Computed values

[GGA-PBEsol] Sc₂IrPt in Cmmm, Hᵢ⁰ defect, supercell of 32 atoms: density of states within about 0.4 eV of the Fermi level = 0.513 states/eV per atom
[DFT-LDA] Ag₄GaSn in C2/m, Snᵢ⁰ defect, supercell of 24 atoms: density of states within about 0.4 eV of the Fermi level = 0.286 states/eV per atom
[r²SCAN] beta-tungsten monoboride, Re(W) defect, 1 out of 14: density of states within about 0.4 eV of the Fermi level = 0.363 states/eV per atom
[HSE] IrRhZnAl in F-43m, Pt substituting for Rh, 1 in 8: density of states within about 0.4 eV of the Fermi level = 0.204 states/eV per atom
[HISS] CoPtNi₂Al₄ in I4/mmm, In(Al) defect, 1 out of 16: density of states within about 0.4 eV of the Fermi level = 0.171 states/eV per atom, spin polarisation near the Fermi level = 22.86 %, net spin moment of the cell = 8.321 μB, largest spin moment on one atom = 1.690 μB
[HSE06+D3(BJ)] NbMo₃Se₆Te₂ in P1, Br(Te) defect (next to 1 Mo and 2 Nb), 1 out of 4 (remark: doubtful: the average over energy may be far from the value at the Fermi level itself, and can even change the other way): density of states within about 0.4 eV of the Fermi level = 0.143 states/eV per atom
[N12] AuCu₅Sn₆ in R3̄, As(Sn) defect, 1 out of 12: density of states within about 0.4 eV of the Fermi level = 0.350 states/eV per atom
[r²SCAN] Mg₇In in C2/m, V(Mg)⁰ defect (next to 2 In and 10 Mg), supercell of 32 atoms: density of states within about 0.4 eV of the Fermi level = 0.389 states/eV per atom